Calculated properties

Within r²SCAN+rVV10, tBuCOOH adsorbed on amorphous SiO2 with 4.1 OH per nm² (coverage 0.69 per nm², intact) (remark: one small patch, and a learned potential made the glass; the surface is metastable, as it has a lower form) is found to have a shortest O-H···O hydrogen bond length, from surface H to acceptor O of 1.74 Å, a largest Δd(C-O) on adsorption of -0.032 Å and a largest Δd(O-H) on adsorption of 0.016 Å.